First-principles data

Compound; Theory; Result
Na(110) on N-ended TaN(0001) (tungsten carbide structure); r2SCAN+rVV10; "work of interfacial separation per unit area 2.25 J/m^2; adhesion energy Wad (capped at twice the metal's surface energy) 0.526 J/m^2; equilibrium contact angle 0 °; interfacial separation 1.65 Å"
CuInSe2 (101) on Al5C3N (0001); r2SCAN+rVV10; "interface separation energy 0.605 J/m^2; minimum interfacial distance 1.99 Å; interface dipole potential 0.791 eV"
ScAlN2 (010) [wurtzite (10-10)] on PbSe (100); r2SCAN+rVV10; "interface separation energy 1.21 J/m^2; minimum interfacial distance 2.39 Å; interface dipole potential -1.33 eV"
P2/c InTaO4(11-1) on P21/c TaON(111), fit 2; r2SCAN+rVV10; "interface separation energy 2.60 J/m^2; minimum interfacial distance 1.99 Å; interface dipole potential 0.0474 eV"